a slab model of the orthorhombic Pca21 Hf0.5Zr0.5O2 (001) surface (free-standing, 4 cation layers) ([001] polar axis, Hf and Zr on alternating atomic planes, H2O adsorbed on both surfaces at 2 per 26 Å² each) was studied in r2SCAN on r2SCAN+rVV10 geometries (remark: not checked against measurements; includes the effect of the field from its faces' net charge; it may have no barrier to the lower form; only metastable), where its slab energy in excess of the bulk crystal and free H2O at 0 K, divided by the total area of both surfaces equals -0.016 J m-2 and its energy with respect to the bulk monoclinic (P21/c) phase and isolated H2O at 0 K equals 48.6 meV per cation.